DFT results

As measured, Pb0.5Sr0.5TiO3 (alloy) has an optical gap of 3.55 eV (film). With GW (G0W0@PBEsol), we obtain for PbSrTi2O6 in I-42m, no. 121 (at 4 GPa) a calculated electronic band gap of 3.58 eV.
With DFT-HSE06, we obtain for Sr2CoH5 in I4mm, no. 107 a calculated electronic band gap of 0.87 eV.
With LAK, we obtain for Ta2Nb2VC5 in R3m, no. 160 (+1.5% biaxial strain in the (0001) plane) a calculated electronic band gap of 0.00 eV.
When unstrained SiC (4H, P63mc) is measured, the band gap is 3.23 eV (approximate). Calculations on silicon carbide (SiC) in P3m1, no. 156 (-1% uniaxial strain along [1-100]) with DFT-HSE06 yield a calculated electronic band gap of 2.54 eV.
Calculations on Ti2Pd3NiGe3 in Amm2 (+3% biaxial strain in the (001) plane, other dimensions held) with DFT-PBEsol yield a calculated electronic band gap of 0.00 eV.
Calculations on Au9In4 in P-43m with AM05 yield a calculated electronic band gap of 0.00 eV.
With DFT-r2SCAN, we obtain for Mn5Ta in P-62m, no. 189 a calculated electronic band gap of 0.00 eV.
Calculations on MgNbCu2 in Fm-3m, no. 225 with HISS yield a calculated electronic band gap of 0.00 eV.
With optB88-vdW, we obtain for TaW3C2N2 in Cm, no. 8 a calculated electronic band gap of 0.00 eV.
In the lab, unstrained V3Sn (A15, Pm-3n) shows a band gap of 0 eV (a metal, no gap). With r2SCAN+SOC, we obtain for A15 V3Sn (-3.6% uniaxial strain along [111], other dimensions held) a calculated electronic band gap of 0.00 eV.
When CdBr2 (R-3m) is measured, the band gap is 4.5 eV. With GW (G0W0@r2SCAN), we obtain for CdBr2 in I-42d a calculated electronic band gap of 4.81 eV.
With evGW@r2SCAN, we obtain for Ba4SbTe2I in I4/mmm, no. 139 a calculated electronic band gap of 1.81 eV.
Calculations on RuIn3 in P42/mnm, no. 136 (+1% uniaxial strain along [100]) with DFT-HSE06 yield a calculated electronic band gap of 0.55 eV.
Calculations on Zn2BiSbO6 in R-3, no. 148 with DFT-HSE06 yield a calculated electronic band gap of 3.44 eV.
As measured, unstrained InN (wurtzite, P63mc) has a band gap of 0.7 eV (298 K, approximate). With DFT-r2SCAN, we obtain for indium(III) nitride (InN) in P42/mnm, no. 136 (-1% biaxial strain in the (001) plane) a calculated electronic band gap of 0.17 eV.
With PBEsol+SOC, we obtain for Mn2NiZn3 in P4/mmm, no. 123 a calculated electronic band gap of 0.00 eV.
Calculations on alpha-Bi2SeO5 in Aem2, no. 39 (+1.8% shear strain between [001] and [100]) with vdW-DF-cx yield a calculated electronic band gap of 2.83 eV.
With HSE06+D3(BJ), we obtain for TaPt2S2Se4 in P3m1, no. 156 (+1% uniaxial strain along [11-20]) a calculated electronic band gap of 0.00 eV.
With SCAN+rVV10, we obtain for Co3Ni in P63/mmc, no. 194 a calculated electronic band gap of 0.00 eV.
Calculations on LiAlSiGeO6 in P2, no. 3 (+1% biaxial strain in the (010) plane, other dimensions held) with GW (G0W0@HSE06) yield a calculated electronic band gap of 7.90 eV.
Calculations on Rh4CoSi2 in R-3m, no. 166 (spins up-up-down) with DFT-HSE06 yield a calculated electronic band gap of 0.00 eV.
Calculations on Nb8Re in I4/mmm, no. 139 (at 12 GPa) with DFT-r2SCAN yield a calculated electronic band gap of 0.00 eV.
With DFT-PBEsol, we obtain for NiZn7 in Fm-3m a calculated electronic band gap of 0.00 eV.
With DFT-HSE06, we obtain for Sr2PbH8 in C2/m, no. 12 a calculated electronic band gap of 2.00 eV.